Computed values

According to r²SCAN, a (100) film of PtPdZn<sub>4</sub> (around 8 Å in thickness, indices relative to the ordered structure's axes, outermost Zn exchanged for Mg) has a calculated band-gap energy of 0.00 eV.

According to vdW-DF-cx, MgGa<sub>2</sub>Se<sub>3</sub>Te (C2, no. 5) has a calculated band-gap energy of 1.40 eV.